We ran hybrid DFT (HSE06) on Fe3As2P4 in Pnnm and found that its theoretical lowest direct bandgap is 1.53 eV.

In experiments on Ag2BaGeS4 (I-42m), the density is 4.93 g/cm³ (tetragonal, calculated from X-ray cell). When Ag2BaGeS4 in I-42m is calculated with hybrid DFT (HSE06), the theoretical lowest direct bandgap is 2.23 eV, the mass density is 4.80 g cm⁻³ and the signed distance to the hull of all other phases (positive above) is -48 meV/atom.

Experimentally, CaZn2As2 (P-3m1) has a density of 5.06 g/cm³ (CaAl2Si2 type, X-ray density, X-ray diffraction). When CaZn₂As₂ in P3̄m1 is calculated with hybrid DFT (HSE06), the theoretical lowest direct bandgap is 1.23 eV and the mass density is 5.04 g cm⁻³.

We ran hybrid DFT (HSE06) on Mg₄CdZnN₄ in R3̄m and found that its theoretical lowest direct bandgap is 2.22 eV.

We ran hybrid DFT (HSE06) on PdCl2 in P21/c and found that its theoretical lowest direct bandgap is 2.63 eV.

As measured, Sc2Si2O7 (C2/m) has a density of 3.3 g/cm³ (thortveitite). When thortveitite (Sc₂Si₂O₇) is calculated with r²SCAN0, the theoretical lowest direct bandgap is 7.78 eV, the mass density is 3.44 g cm⁻³ and the signed distance to the hull of all other phases (positive above) is -35 meV/atom.

We ran r²SCAN+rVV10 on BaRuVF₉ in R3m and found that its theoretical lowest direct bandgap is 0.92 eV.

Measurements on K2Hg3Se4 (orthorhombic, Pbcn) find a density of 6.42 g/cm³ (153 K, X-ray density, X-ray diffraction). We ran hybrid DFT (HSE06) on K₂Hg₃Se₄ in C222 and found that its theoretical lowest direct bandgap is 0.97 eV, its mass density is 6.06 g cm⁻³ and its signed distance to the hull of all other phases (positive above) is 97 meV/atom.